compound & symmetry & theory & result \\
\hline
orthorhombic Rb$_{2}$PtO$_{2}$ & Immm & PBE & calculated electronic band gap 1.4 eV \\
Ba2ZnWO6 & Fm-3m & DD-r2SCANH with spin-orbit coupling & calculated electronic band gap 5.3 eV \\
rhombohedral GdCuO$_{2}$ & R-3m & PBE & formation energy from the elements -2.3 eV atom⁻¹ \\
NaCl-type SrTe & - & r2SCAN with spin-orbit coupling & valley splitting at the valence band maximum (r2SCAN) 0.000 meV \\
hexagonal PaUTi & P6$_{3}$/mmc & PBE & magnetic moment 0.0 μB per atom \\
orthorhombic U$_{4}$BeSi$_{3}$ & Pmm2 & PBEsol & energy to promote an f electron to empty band states (Hubbard-I limit) 0.3 eV \\
monoclinic SrLu$_{2}$O$_{4}$ & P2/m & HSE06 & formation energy from the elements -3.3 eV atom⁻¹ \\
BaIn2Sb2 & P63/mmc & r2SCAN & calculated density 5.64 g/cm3; energy above the lowest-energy combination of other phases -19 meV atom⁻¹; E$_{coh}$ 3.07 eV atom⁻¹; Fermi-level density of states 0.00 per eV per atom \\
orthorhombic TcAl$_{6}$ & Cmcm & r2SCAN & magnetic moment 0.0 μB per atom \\
CsIrS₂ & R3m, no. 160 & DD-r2SCANH with spin-orbit coupling & excess of the smallest direct bandgap over the fundamental bandgap at the DD-r2SCANH level 0.10 eV \\
monoclinic NaF$_{2}$ & P2$_{1}$/m & r2SCAN+rVV10 & shear modulus μ 14 GPa; Young's modulus of elasticity 36 GPa \\
orthorhombic Mg$_{2}$SiSe$_{4}$ & Pnma & HSEsol & formation energy from the elements -1.1 eV atom⁻¹ \\